Simulation summary

According to DFT-HSE06, As2BCs3 in C2/c has a minimum atomic pair distance r_min of 1.871 Å.
At the HSEsol level, the (010) surface of ScPd in Cmcm (9.8 Å film) (remark: doubtful: it includes the strain energy of another functional's geometry) shows a specific surface energy of 1.2 J m⁻².
According to DFT-r2SCAN, the neutral Th vacancy (V(Th)) in thorium iridium germanide ThIr2Ge2 in P4/nmm (40-atom cell) has an average DOS within approximately ±0.4 eV of the Fermi level of 0.443 states/eV per atom.
At the DFT-PBEsol level, the (10-10) surface of K2HfH6 in P-62m (16.3 Å film) shows an ionisation energy of 4.0 eV.
According to PET-MAD-S 1.6 (machine-learned potential), intermetallic CaPd2Sn in Pmmn has a formation enthalpy of -0.8 eV/atom.
According to PET-OMat-S (machine-learned potential), intermetallic W6Ag in C2/m has a formation enthalpy of 0.3 eV/atom.
According to DFT-HSE06, Pb2Si5Ge3O18 in Pm (remark: doubtful: it includes the strain energy of another functional's geometry) has a mixing enthalpy with respect to P-6c2 PbSi4O9 and P-6c2 PbGe4O9 of 17.91 meV/atom.
According to B3LYP, Cu substituting for Zn in Mg2ZnS3 in Cc (1 in 6) has a calculated width of the largest electronic gap close to EF of 2.554 eV, a calculated ε(lowest unoccupied) − ε(highest occupied) of 1.657 eV, a net spin magnetic moment per cell of 1 μ_B and a maximum atom-resolved spin moment of 0.530 μ_B.
At the DFT-r2SCAN level, the (101) surface of Ca3Mg4 in I4/mmm (7.4 Å film) shows an average nearest-neighbor distance of 3.221 Å, a z_max − z_min of the slab's atomic positions of 6.131 Å and a minimum atomic pair distance r_min of 3.047 Å.
According to DFT-r2SCAN, Ag2I4Te in I4/m has a cell volume per atom of 37 A^3/atom.
At the DFT-PBEsol level, a (0001) slab of intermetallic In6Sn7 in R-3m (10.1 Å film) shows an average nearest-neighbor distance of 3.087 Å, a z_max − z_min of the slab's atomic positions of 9.641 Å and a minimum atomic pair distance r_min of 3.034 Å.
At the DFT-HSE06 level, marcasite-type N2Ru shows an average DOS within approximately ±0.4 eV of the Fermi level of 0.246 states/eV per atom.
At the DFT-HSE06 level, a (010) slab of sodium nickel oxide NaNiO2 in P2_1/c (6.0 Å film) shows a calculated energy gap of 2.0 eV.
At the DFT-PBEsol level, the (110) surface of Zr4TiZn in P4/mmm (6.5 Å film) shows an average DOS within approximately ±0.2 eV of the Fermi level of 1.424 states/eV per atom.
At the DFT-r2SCAN level, a (010) slab of antipolar orthorhombic O2Zr (5.0 Å film) shows an ionisation energy of 7.5 eV.
According to SG4, a nanosheet of indium tin telluride InSnTe in R-3m (1 layer) (remark: doubtful: it includes the strain energy of another functional's geometry) has a formation enthalpy of -0.1 eV/atom.
According to r2SCAN+SOC, intermetallic Zr4FeCo in I422 has an average DOS within approximately ±0.4 eV of the Fermi level of 0.937 states/eV per atom.
At the DFT-HSE06 level, a (101) slab of intermetallic SrNi2Ga2 in I4/mmm (11.5 Å film) shows a calculated energy gap of 0.0 eV.
According to DFT-PBEsol, a Hf-for-W substitution (Hf(W)) in intermetallic WMo5Co7 in R3m (1 in 4) has a substitutional energy of -0.9 eV.
At the DFT-HSE06 level, B3N6NaPb3Sr in R-3m shows a harmonic average of the effective mass of holes over crystal directions of 0.411 m0, an arithmetic mean of the Voigt and Reuss shear moduli of 40.62 GPa, a Young's modulus E in the Hill approximation of 104.2 GPa, a maximum phonon frequency at Γ (simulation cell) of 1680 cm-1, a Poisson's ratio νH in the Hill approximation of 0.282 and a longitudinal sound velocity vl (polycrystalline) of 4.535 km s⁻¹.
At the MACE-MPA-0 (machine-learned potential) level, the (0001) surface of Ta2Co3Au2 in R-3m (19.9 Å film) shows a specific surface energy of 1.2 J m⁻².
According to DFT (LDA), S6Se2Ta3W in Imm2 has an average DOS within approximately ±0.4 eV of the Fermi level of 0.532 states/eV per atom.
At the HSE12s level, TaVB4 in P6/mmm shows a calculated energy gap of 0.0 eV.
According to DFT-r2SCAN, a (10-10) slab of Co in P6/mmm (11.2 Å film) has an average DOS within approximately ±0.2 eV of the Fermi level of 0.845 states/eV per atom, a spin polarization near EF of -70.45 % and a maximum atom-resolved spin moment of 1.926 μ_B.